Computed values

Calculations on RuOs3P8 (C2/m, #12) with GLLB-SC yield a mh* (harmonic average over directions) of 0.358 mₑ.
With MS2, we obtain for a 2D sheet of ordered GaTe0.125Se0.375S0.5 (remark: doubtful) an electron affinity of 3.80 eV.
Calculations on ordered Sn0.5Ge0.5O2 (P2, #3) with GGA-PBE yield a volume per atom of 16.3 Å^3/atom.
Calculations on Fe replacing Ni (Fe_Ni) in NiCoSi (F-43m, #216) (1/8 substitution) with GGA-PBEsol (remark: doubtful) yield a total spin magnetic moment of the cell of 13.02 μB and a largest atomic spin magnetic moment of 1.634 μB.
Calculations on a neutral S vacancy (V_S) (site 1 of 5) in a sheet of Ga4In2SeS5 (36-atom supercell) with r2SCAN+D3(BJ)-ATM (remark: doubtful) yield an electron affinity of 4.70 eV.
With r²SCAN, we obtain for the (10-10) surface of InNiTh (P-62m, #189) (12.5 Å thick layer) a surface energy of 1.48 J/m^2.
With PET-MAD-S 1.6 (machine-learned potential), we obtain for a neutral native W interstitial (W_i) in WTaTe4 (P-6m2, #187) (vs. pure elements, 24 atoms/cell) (remark: doubtful: it includes the strain energy of another functional's geometry) a ΔEf of 2.71 eV.
With r²SCAN, we obtain for Nb replacing Zr (Nb_Zr) in polar orthorhombic ZrO2 (25% Nb-doped) a total spin magnetic moment of the cell of 1 μB and a largest atomic spin magnetic moment of 0.795 μB.
With r²SCAN, we obtain for the (110) surface of Pt3RbCsS4 (Fmm2, #42) (5.5 Å thick layer) an E_vac − E_VBM of 3.44 eV.
Calculations on Ge replacing Sb (Ge_Sb) in AgNa2Sb (Cmcm, #63) (25% Ge-doped) with DFT-LDA (remark: doubtful) yield a total spin magnetic moment of the cell of 0.031 μB and a largest atomic spin magnetic moment of 0.003 μB.
In the lab, bulk Nb2N (phase not stated) shows a band gap of 0 eV (a metal, no gap). With GGA-PBE, we obtain for the (11-20) surface of β-Nb2N (P-31m, #162) (7.8 Å thick layer) a calculated energy gap of 0.00 eV.
With PET-OMat-S (machine-learned potential), we obtain for TiFeB2 (Pmn21) (remark: not the ground state) a bulk elastic modulus of 217 GPa.